DFT results

Compound	Space group	System	Method	Result
Au6Cu5	Immm	(001) surface plane, thickness t = 17.8 Å	HSE06	calculated band gap 0.00 eV
IrRhIn2	P4/mmm	Rh_In^{0} defect, 32-atom simulation cell, with respect to the elemental phases	PBEsol	formation energy 1.39 eV